According to LAK on r2SCAN geometries, an In atom (bonded to 5 O; to 6 O without the defect; 2.33 Å from the defect) at an O vacancy (charge +2; the missing O was bonded to 2 In and 1 Zn; nearest metals Zn at 2.0 Å, In at 2.1 Å, In at 2.3 Å, Zn at 2.7 Å and Zn at 3.1 Å) in am-InGaZnO4 (remark: such values missed their lab check, which had only other elements; a learned potential made the glass) has a quadrupole coupling constant C_Q of ¹¹⁵In of -259 MHz.
According to r2SCAN+rVV10, the reaction [C2H2N3]* + HfCp(NMe2)3 → NMe2* + [C2H2N3]Hf(C5H5)(NMe2)2 (HfCp(NMe2)3 = (cyclopentadienyl)tris(dimethylamido)hafnium) at a full inhibitor layer of 1,2,4-triazole (bound by triazole + OH* → C2H2N3* + H2O; 3.4 per nm²) on non-crystalline SiO2 with 4.1 surface OH groups per square nanometer (A = 1.45 nm² per cell) (remark: an unconfirmed saddle; one patch of a glass that a learned potential made; the slab has a lower form) has a net Bader charge of the reacting Si atom at the TS of 3.30 e and a net Bader charge of the reacting Hf atom at the TS of 2.35 e.